First-principles data

At the DD-RSH-CAM with spin-orbit coupling level, SnMoO4 (space group I4_1/a, No. 88) shows a computed DD-RSH-CAM minimum direct gap minus fundamental gap of 0.21 eV. According to DD-RSH-CAM with spin-orbit coupling, beta-GaS (space group P63/mmc) has a computed DD-RSH-CAM minimum direct gap minus fundamental gap of 0.44 eV. According to DD-RSH-CAM with spin-orbit coupling, KBi3O6 (space group R3) has a computed DD-RSH-CAM minimum direct gap minus fundamental gap of 0.48 eV. According to DD-RSH-CAM with spin-orbit coupling, gallium(II) selenide (GaSe) (space group P-3m1, No. 164) has a computed DD-RSH-CAM minimum direct gap minus fundamental gap of 0.00 eV. According to DD-RSH-CAM with spin-orbit coupling, CsTlTeS2 (space group Cc, No. 9) has a computed DD-RSH-CAM minimum direct gap minus fundamental gap of 0.07 eV. At the DD-RSH-CAM with spin-orbit coupling level, Rb2TlI3 (space group P-3m1, No. 164) shows a computed DD-RSH-CAM minimum direct gap minus fundamental gap of 0.04 eV. According to DD-RSH-CAM, K2NaBP2 (space group Immm, No. 71) has a computed DD-RSH-CAM minimum direct gap minus fundamental gap of 0.47 eV. According to DD-RSH-CAM, Li2Si6O13 (space group P-1) has a computed DD-RSH-CAM minimum direct gap minus fundamental gap of 0.03 eV. According to DD-RSH-CAM with spin-orbit coupling, YBi2O3Cl3 (space group C2/m, No. 12) has a computed DD-RSH-CAM minimum direct gap minus fundamental gap of 0.42 eV. According to DD-RSH-CAM with spin-orbit coupling, LiBeAs (space group P4/nmm, No. 129) has a computed DD-RSH-CAM minimum direct gap minus fundamental gap of 0.34 eV. According to DD-RSH-CAM with spin-orbit coupling, Hg2SnSe4 (space group I-4, No. 82) has a computed DD-RSH-CAM minimum direct gap minus fundamental gap of 0.00 eV. According to DD-RSH-CAM with spin-orbit coupling, Ga(NH2)F2 (space group Imm2, No. 44) has a computed DD-RSH-CAM minimum direct gap minus fundamental gap of 0.09 eV.